[DFT (r2SCAN)] tetragonal Mg₅Si₃ in I4/mcm: electronic DOS in a window of about ±0.4 eV centered on the Fermi energy = 0.291 states/eV per atom
[vdW-DF3-opt1] tetragonal Ta₂CaBaO₆ in P4/mmm, neutral interstitial fluorine (Fᵢ), 30-atom supercell: electronic DOS in a window of about ±0.4 eV centered on the Fermi energy = 0.227 states/eV per atom
[DFT-PBEsol] rhombohedral AlGa₂Pt₄Y in R3̄m, indium atom occupying an aluminum lattice site (In_Al), site fraction 1/4: electronic DOS in a window of about ±0.4 eV centered on the Fermi energy = 0.306 states/eV per atom
[SG4] Hf5In2 in P-1, Ga substituting for In, 1 in 8: electronic DOS in a window of about ±0.4 eV centered on the Fermi energy = 0.922 states/eV per atom
[hybrid DFT (HSE06)] triclinic Ir₃Sc₅ in P1̄, neutral native iridium interstitial (Irᵢ), 32-atom supercell: electronic DOS in a window of about ±0.4 eV centered on the Fermi energy = 0.444 states/eV per atom
[DFT-PBEsol] rhombohedral BiY₈Te₄Se₃ in R3̄m: electronic DOS in a window of about ±0.4 eV centered on the Fermi energy = 0.463 states/eV per atom
[rev-vdW-DF2] trigonal ordered HfSe₁.₇₅Te₀.₂₅ in P3m1, chlorine atom occupying a selenium lattice site (Cl_Se) (site 2 of 7), dopant: Cl, 4.76%: electronic DOS in a window of about ±0.4 eV centered on the Fermi energy = 0.220 states/eV per atom
[SOGGA] hexagonal ZnScGe in P6₃/mmc: electronic DOS in a window of about ±0.4 eV centered on the Fermi energy = 0.244 states/eV per atom
[optB88-vdW] monoclinic Ga₃Y₅Ge in Cm: electronic DOS in a window of about ±0.4 eV centered on the Fermi energy = 0.745 states/eV per atom
[HSE06+D3(BJ)] monoclinic WNbS₃Se in Pm, neutral selenium-site vacancy (V_Se), 36-atom supercell: electronic DOS in a window of about ±0.4 eV centered on the Fermi energy = 0.251 states/eV per atom
[vdW-DF-cx] delta-WN in P-6m2: electronic DOS in a window of about ±0.4 eV centered on the Fermi energy = 0.515 states/eV per atom
[r2SCAN+SOC] Au3Ag3Al2 in P-62m: electronic DOS in a window of about ±0.4 eV centered on the Fermi energy = 0.208 states/eV per atom
[DFT-PBEsol] tetragonal Ni₆SiSb in P4/mmm, copper atom occupying a silicon lattice site (Cu_Si), site fraction 1/4: electronic DOS in a window of about ±0.4 eV centered on the Fermi energy = 0.772 states/eV per atom
[HISS] monoclinic Au₁₆Fe₂Ti₉ in C2/m, far configuration: electronic DOS in a window of about ±0.4 eV centered on the Fermi energy = 0.249 states/eV per atom
[DFT (r2SCAN)] rhombohedral Y₈SiTe₃Se₃ in R3̄m, neutral selenium antisite on the tellurium site (Se_Te), 30-atom supercell: electronic DOS in a window of about ±0.4 eV centered on the Fermi energy = 0.434 states/eV per atom
[r2SCAN+rVV10] orthorhombic SnZn₄Au₃Ca₂ in C222, nickel atom occupying a gold lattice site (Ni_Au) (8-fold site), site fraction 1/9: electronic DOS in a window of about ±0.4 eV centered on the Fermi energy = 0.392 states/eV per atom
[DFT (r2SCAN)] tetragonal SnMnFe₂N in P4/mmm, copper atom occupying an iron lattice site (Cu_Fe), site fraction 1/12: electronic DOS in a window of about ±0.4 eV centered on the Fermi energy = 0.618 states/eV per atom, near-EF spin polarization = -52.62 %, net spin magnetisation per cell = 45.8 μB, maximum site-projected spin moment = 3.221 μB
[MVS] Ti8C5 in R-3m, Cl substituting for C (site 2 of 3), 20% Cl: electronic DOS in a window of about ±0.4 eV centered on the Fermi energy = 0.491 states/eV per atom
[TM] monoclinic TaNb₂VO₈ in P2/m: electronic DOS in a window of about ±0.4 eV centered on the Fermi energy = 0.430 states/eV per atom, near-EF spin polarization = 35.44 %, maximum site-projected spin moment = 2.096 μB
[AM05] cubic Al₄Fe₇Ge₆ in Im3̄m: electronic DOS in a window of about ±0.4 eV centered on the Fermi energy = 0.627 states/eV per atom, near-EF spin polarization = -64.53 %, maximum site-projected spin moment = 1.586 μB
[r2SCAN+SOC] TiSnPt2Se8 in P-1, Sb substituting for Pt, 1 in 4: electronic DOS in a window of about ±0.4 eV centered on the Fermi energy = 0.253 states/eV per atom
[optB88-vdW] Ta2WMoC4 in P3m1: electronic DOS in a window of about ±0.4 eV centered on the Fermi energy = 0.493 states/eV per atom
[r2SCAN+SOC] tetragonal InNb in I4/mmm, neutral niobium antisite on the indium site (Nb_In), 24-atom supercell: electronic DOS in a window of about ±0.4 eV centered on the Fermi energy = 0.638 states/eV per atom
[HISS] hexagonal zirconium monoxide in P6̄2m: electronic DOS in a window of about ±0.4 eV centered on the Fermi energy = 0.018 states/eV per atom
[DFT (LDA)] monoclinic AuCu₂Mg₄Ge in C2/m: electronic DOS in a window of about ±0.4 eV centered on the Fermi energy = 0.279 states/eV per atom
[DFT (r2SCAN)] triclinic TaTi₂Si₅Ge in P1: electronic DOS in a window of about ±0.4 eV centered on the Fermi energy = 0.294 states/eV per atom, isotropic shear modulus μ (Hill approximation) = 139.2 GPa, Hill-averaged Young's modulus = 324.4 GPa, mixing energy relative to Ti₂TaGe₆ and Ti₂TaSi₆ in the C222 structure = 10.25 meV atom⁻¹, ν (Hill average) = 0.165, polycrystalline longitudinal elastic wave velocity vl = 7.435 km/s
[r2SCAN+rVV10] monoclinic Nb₂CoSe₆ in C2/m: electronic DOS in a window of about ±0.4 eV centered on the Fermi energy = 0.497 states/eV per atom
[BEEF-vdW] triclinic Sn₂W₂Te₅S₃ in P1: electronic DOS in a window of about ±0.4 eV centered on the Fermi energy = 0.500 states/eV per atom
[DFT (r2SCAN)] cubic CuRh₂Zr in Fm3̄m: electronic DOS in a window of about ±0.4 eV centered on the Fermi energy = 0.690 states/eV per atom
[hybrid DFT (HSE06)] tetragonal AgScLa₂ in P4mm, neutral silver-site vacancy (V_Ag), 32-atom supercell: electronic DOS in a window of about ±0.4 eV centered on the Fermi energy = 1.151 states/eV per atom
[hybrid DFT (HSE06)] hexagonal Ga₂PtMg₆ in P6̄2m, copper atom occupying a platinum lattice site (Cu_Pt), dopant: Cu, 25%: electronic DOS in a window of about ±0.4 eV centered on the Fermi energy = 0.296 states/eV per atom
[N12] Zr3SnN in Cmcm, C substituting for N, 1 in 6: electronic DOS in a window of about ±0.4 eV centered on the Fermi energy = 0.509 states/eV per atom